Simulation summary

| compound | symmetry | case | method | remark | result |
|---|---|---|---|---|---|
| glassy InGaZnO4 | - | O atom (bonded to 2 In, 1 Ga and 1 Zn; 3.24 Å from the defect) at an O vacancy holding one H (charge +1; as H on metal; the missing O was bonded to 2 Ga and 1 Zn; nearest metals Zn at 2.2 Å, Ga at 2.2 Å, Ga at 2.4 Å, Zn at 2.8 Å and Ga at 3.2 Å) | r²SCAN | such values missed their lab check; a learned potential made the glass | ¹⁷O QCC (C_Q) -3.17 MHz; EFG asymmetry parameter η 0.49 |
| alpha-quartz SiO2 | P3_221 | Li_i, total spin moment of 0 μB in the +1 charge state and 1 μB in the 0 charge state | HISS | one charge is never the lowest (negative U); from an extrapolated curve; such barriers missed their lab check, and real ones can be far lower | classical thermal barrier for electron capture from the 1D configuration-coordinate model, starting charge state +1 0.51 eV; Marcus barrier height for electron trapping at the defect with charge +1 0.51 eV; Marcus barrier for valence-band hole capture by the 0 charge state 2.10 eV |
| Ge–H bond scission by OH⁻(aq) in the SiGe model cluster Ge(SiH3)F2–H | - | associative pathway, 3 additional explicit waters, etchant concentration 1 mol/L | r²SCAN-D4/SMD//B3LYP-D4 | this method missed its lab check | relative free energy ΔG of the adduct IM1 at 25 °C (separated reactants taken as zero) -50.8 kJ/mol; relative Gibbs energy ΔG of INT2 (bond cleaved, incoming group bound to the central atom, 25 °C, separated reactants as zero) 65.7 kJ/mol; relative Gibbs energy of the third transition state (hydrogen transfer, 25 °C, separated reactants = 0) 60.9 kJ/mol; Gibbs free energy change from the separated reactants to the product complex at 25 °C -79.1 kJ/mol |
| hydroxylated monoclinic HfO2(001), with 7.6 bridging OH per nm² | - | reaction O-H* + WF6 → O-WF5* + HF (first ligand exchange), periodic cell with a 1.06 nm² cross section | transition-state theory on HSE06-D3(BJ)//r²SCAN+rVV10 | r2SCAN+rVV10 missed its lab check on barriers; a barrierless path may exist; other bonds change too; the saddle may be that of another motion | log10 of the gas-surface reaction rate per available site (s⁻¹) at a reactant partial pressure of 1 Torr and 400 °C 3.1; log10 of the rate constant of crossing the barrier in s⁻¹ (from an intermediate, 100 °C) -0.3; log10 of the rate constant of crossing the barrier in s⁻¹ (from an intermediate, 200 °C) 2.4; log10 of the rate constant of crossing the barrier in s⁻¹ (from an intermediate, 300 °C) 4.2; log10 of the rate constant of crossing the barrier in s⁻¹ (from an intermediate, 400 °C) 5.4 |
| HF2⁻ attack on a Hf(OH)3-OHf(OH)3 cluster representing HfO2 with Hf–O bond rupture in aqueous medium | - | no further explicit waters, etchant at 1 mol/L, a path on which the metal first binds the new group | LC-ωPBE-D3(BJ)/SMD//B3LYP-D4 | this method missed its lab check; the metal has fewer neighbors than in many solids, so may react far more easily than its film; the metal may hold too few waters; with so few waters the separated reactants lie too high, so the etchant seems too reactive; ωB97M-V's barriers on metals are below measured ones; forms with a further bridge, which can be much lower, were left out | ΔG‡ at 25 °C (maximum rise in G from the reactants or any prior minimum) 61.3 kJ/mol; log10 of the Eyring rate constant per bond (s⁻¹) at 25 °C and 1 M etchant 2.0 |
| magnesium-doped Hf0.5Zr0.5O2 in the polar Pca2_1 phase, Mg on 3.12% of cation sites with compensating V_O on 1.56% of O sites | - | biaxially strained (-3%) (001) film, single Zr16Hf15MgO63 SQS, coherent polarization reversal by exchange of the polar and nonpolar spacer layers | PBEsol | the same calculation in r2SCAN+rVV10 missed its lab check; real films switch at far lower fields | intrinsic E_c from the steepest slope of the path (forward) 11.3 MV/cm; homogeneous-switching coercive field from the path's steepest slope, backward 10.4 MV/cm |
| TaBr2 on Al-terminated Al3Ta(110) | - | - | rev-vdW-DF2 | - | shortest adsorbate-surface Ta-Ta bond length 2.69 Å; shortest adsorbate-to-substrate Ta–Al bond distance 2.84 Å; Ta-Br bond length of the adsorbed species 2.51 Å |
| H-terminated Si0.25Ge0.75(001)-(2×1) apart from the reaction site | - | reaction Cl* + H* → HCl(g) (recombinative desorption) at the two atoms of one dimer (Si-Cl and Si-H), 2.51 nm² slab cell | transition-state theory on rev-vdW-DF2//r²SCAN+rVV10 | r2SCAN+rVV10 missed its lab check on barriers; one random arrangement of the alloy; the products lie above the transition state | log10[k(300 °C)/s⁻¹] -7.5; log10[k(400 °C)/s⁻¹] -4.3; log10[k(500 °C)/s⁻¹] -1.9 |
| layer of atomic N on the W(110) surface | - | θ_N = 5.3 atoms/nm² | RPBE on rescaled rev-vdW-DF2 geometries | the same calculation in rev-vdW-DF2 missed its lab check on pure metals | mean adsorption energy per N atom (N taken from gaseous NH3 minus 3/2 H2, negative if exothermic) -0.69 eV |
| Σ73 (981)[-111] symmetric tilt grain boundary in fcc Ir | - | - | PBEsol | not checked against measurements; a lower structure may exist | separation work 5.11 J/m^2 |
| amorphous gallium zinc oxide (Ga:Zn = 5:1 in atomic ratio) with interstitial fluorine | - | site of a twofold-coordinated fluoride anion at charge -1, F–Ga and F–Zn distances of 1.95 and 2.02 Å respectively, Fermi energy at the conduction band edge, with respect to ½F2 | DD-PBE0 | a learned potential made the glass; not checked against measurements; one site in one model | energy of formation for charge state -1 -4.46 eV |
| h-BN | P6_3/mmc | nearest-neighbor v_N–H_i pair, at the measured lattice, charge 0, Cs symmetry, local vibrational mode: the only one, mainly a stretch of B-H | RPBE | - | ω_harm 2634 cm^-1 |
| gaseous Al(NH3) | - | name: amminealuminium | CCSD(T)//ωB97X-D3(BJ) | not checked against measurements | vertical detachment energy of the anion (weakly bound fragments) 0.58 eV |
| splitting of the silicon model compound Si(SiH3)2(OH)-SiH3 at the Si-Si bond by H3PO4 in water | - | reactants plus 3 explicit H2O, etchant conc. 1 M, direct non-adduct route | LC-ωPBE-D3(BJ)/SMD//B3LYP-D4 | this method missed its lab check | ΔG‡ at 25 °C (maximum rise in G from the reactants or any prior minimum) 135.1 kJ/mol; log10 of the Eyring rate constant per bond (s⁻¹) at 25 °C and 1 M etchant -10.9 |
| two-atom system of uncharged Kr and Hg in free space | - | vs. E_cm, classical scattering on the repulsive part of V(r), lowest state found | scalar-relativistic ωB97M-V | not checked against measurements | momentum-transfer cross section at 100 eV 5.33 Å²; momentum-transfer cross section at 300 eV 3.40 Å²; momentum-transfer cross section at 1000 eV 1.94 Å²; momentum-transfer cross section at 3000 eV 1.06 Å² |
| Si(100)-(2×1), with one OH and one H on each dimer, and every OH on the same side of the row, after replacing 1.7 OH per nm² by F | - | reaction OH(surface) + HF(g) → F(surface) + H2O(g), 1.18 nm² cell | RPBE//r²SCAN+rVV10 | r2SCAN+rVV10 missed its lab check on metals | average reaction energy from zero to this coverage -0.40 eV; mean differential reaction energy over the coverage step from 0.8 per nm² to this coverage -0.40 eV |
| Cu | Fm-3m | tungsten impurity atom on the (100) facet, W line density of one atom per 7.6 Å of ledge, unreconstructed vicinal (9 -1 1) face with ledges along [011] and terraces 11.4 Å across | PBEsol | not checked against measurements | step binding energy (most stable step site vs. most stable terrace site, positive if the step is favored) 0.74 eV; step energy change Δβ per unit length (W moved from terrace to step) -98 meV/Å; dilute-limit Boltzmann estimate of log10(best step site occupancy/best terrace site occupancy) at 25 °C 12.5; dilute-limit Boltzmann estimate of log10(best step site occupancy/best terrace site occupancy) at 200 °C 7.9; dilute-limit Boltzmann estimate of log10(best step site occupancy/best terrace site occupancy) at 400 °C 5.6 |
| gaseous TaO(OiPr)2 | - | name: diisopropoxooxotantalum | ωB97M-V//ωB97X-D3(BJ) | not checked against measurements | adiabatic ionization energy 7.04 eV |
| two-atom system of uncharged Si and Ag in free space | - | state: lowest found, energy reference: free atoms | scalar-relativistic MP2 | not checked against measurements; less sure, as one determinant describes the pair poorly | V(r = 0.8 Å) 272.4 eV |
| isolated Cs atom on unsupported graphene with a tetravacancy centred on one C site, its three neighbours also missing | - | activated state for permeation through the membrane | r²SCAN+rVV10 | - | absolute out-of-plane displacement from the sheet mid-plane 0.12 Å; atoms-in-molecules (AIM) charge on Cs 0.90 e; d_min(Cs–C) 2.51 Å; energy cost of deforming the sheet 4.09 eV |
| Mo | Im-3m | step along [1-11] on the (110) surface, unreconstructed, one layer high, from the vicinal (3 2 -1) surface with terraces 6.4 Å wide | LDA on rescaled PBEsol geometries | the same calculation in r2SCAN+rVV10 missed its lab check | step formation energy E_step per unit cell along the step 458 meV; formation energy per unit length of step edge 169.9 meV/Å |
| amorphous In-Ga oxide (In:Ga = 2:1) | - | O atom (bonded to 2 In and 2 Ga; 3.04 Å from the defect) at an O vacancy holding one H (charge +1; as H on metal; the missing O was bonded to 2 In and 1 Ga; nearest metals In at 2.0 Å, In at 2.1 Å, Ga at 2.8 Å, In at 3.1 Å and Ga at 3.2 Å) | r²SCAN | not checked against measurements; a learned potential made the glass; includes a lasting rearrangement of the glass; without the cell's charged background, about 0.2 eV higher per unit of positive charge; with the core hole its sign may differ | initial-state oxygen 1s core-electron binding energy minus its mean value in the film without defects 0.07 eV; change in the atom's initial-state O 1s binding energy on introducing the defect -0.18 eV |
| gaseous Zr(OEt)4 | - | name: tetraethoxozirconium | binary-encounter-Bethe (BEB) theory on Hartree-Fock orbitals with an ωB97M-V threshold | not checked against measurements; Hartree-Fock's electronic state may differ from DFT's | total electron-impact ionization cross section at the peak 31.6 Å²; electron energy at which the ionization cross section peaks 82 eV |
| Si3N4 on Si(001) | - | Si atom (bonded to 1 H at 1.52 Å and 4 N at 1.80 to 1.92 Å; bonded to the added H; 1.5 Å into the amorphous Si3N4 from the interface) at interstitial H (charge -1; 1.1 Å into the amorphous Si3N4 from the interface) in a stack | HSE06 | one small model of the interface | ground-state Si partial charge from intrinsic atomic orbitals 1.22 e |
| C | Fd-3m | W migration by the interstitial mechanism, path: the lowest for long-range travel, charge 0 | r²SCAN | a rival form or path lies close; this method missed its lab check | migration energy E_m at ΔV/V_0 = -1.5% (hydrostatic) 4.105 eV; migration energy E_m at ΔV/V_0 = +1.5% (hydrostatic) 3.841 eV; migration energy at +2% biaxial strain in the (001) plane for the most favorable orientation 3.609 eV; activation energy for migration in the most favorable orientation, uniaxially stressed along [110] to -1% strain 3.774 eV; activation energy for migration in the most favorable orientation, uniaxially stressed along [110] to +1% strain 3.901 eV |
| O3 adsorbed on Ru(0001) precovered with 9.8 O per nm² | - | 1.02 nm² cell | rev-vdW-DF2 | an adsorbed state may be short-lived; it may split as it lands | shortest adsorbate-to-substrate O–Ru bond distance 1.97 Å; longest O-O bond length in the adsorbate 1.46 Å |
| zinc-blende GaP | - | H_i, lowest-energy configuration for each charge state | HSE06 | not checked against measurements | variation in defect formation energy with Fermi level at the top of the valence band, charge state +1, isotropic volume change of -1.5% 98 meV; variation in defect formation energy with Fermi level at the top of the valence band, charge state +1, isotropic volume change of +1.5% -95 meV; E_f(ε) − E_f(0) for charge state q = +1 with E_F at the VBM, biaxial strain ε = +2% in the (001) plane, most favorable orientation -22 meV; formation enthalpy change of the defect in charge state +1 with uniaxial loading along [110] to -1% strain, preferred orientation, Fermi energy at the valence-band edge 80 meV; formation enthalpy change of the defect in charge state +1 with uniaxial loading along [110] to +1% strain, preferred orientation, Fermi energy at the valence-band edge -22 meV |
| gas-phase dissociative ionization e⁻ + Ta(NEtMe) → Ta⁺ + NEtMe + 2 e⁻ | - | - | CCSD(T)//ωB97X-D3(BJ) | not checked against measurements; an atom's spin-orbit lowering may be too small | 0 K thermochemical threshold energy 11.17 eV |
| aqueous [TiO(C2H3O2)(OH)3(H2O)]²⁻ | - | distorted octahedral, singlet, ligand bound by 1 carboxyl O; ligand, in any protonation state: acetate | B3LYP-D4/C-PCM with no outer waters | - | O–H bond length of the H with the most positive partial charge 0.969 Å; zero-point energy (ZPE) 303.7 kJ/mol; coordination number of the Ti center 6 |
| β-Ga2O3 | C2/m | Te_O, oxygen site having 3 gallium neighbours, mean distance 1.91 Å, excess of spin-up over spin-down worth 0 μB at charge +2 and 1 μB at charge +1 | HISS | a lower electronic state was found; one charge is never the lowest (negative U); such values missed their lab check | lattice relaxation energy in charge state +2, starting from the relaxed structure of charge state +1 2.12 eV; lattice relaxation energy in charge state +1, starting from the relaxed structure of charge state +2 2.02 eV |
| native cobalt oxide, modelled as wurtzite CoO(0001) with 5.7 bridging OH/nm² | - | MoCl5 adsorbed on a full inhibitor layer of acetic acid (bound by AcOH + OH* → C2H3O2* + H2O; 5.7 per nm²), less one molecule per cell,, lateral cell area: 1.40 nm² | rev-vdW-DF2//r²SCAN+rVV10 | not checked against measurements; it binds more strongly between the inhibitors; this method nearly closes the oxide's gap | E_ads of the molecule (negative = bound) -1.23 eV |
| a-Al2O3 (7.2 OH/nm²) | - | reaction O-H* + Mo(MeCp)(CO)2(NO) → O-Mo(CO)2(NO)* + MeCpH (Mo(MeCp)(CO)2(NO) = dicarbonyl(methylcyclopentadienyl)(nitrosyl)molybdenum) at a full inhibitor layer of bis(dimethylamino)dimethylsilane (bound by SiMe2(NMe2)2 + H* → SiC4H12N* + C2H7N; 1.8 per nm²), lateral cell area: 1.11 nm² | r²SCAN+rVV10 | not checked against measurements; an unconfirmed saddle; one patch of a glass that a learned potential made; the slab has a lower form | E_TS relative to the separated reactants 1.63 eV; activation energy E_a referenced to the adsorbed state 2.27 eV; transition-state energy difference between the inhibited and uninhibited surfaces (inhibited − uninhibited, each at its best site) 1.44 eV |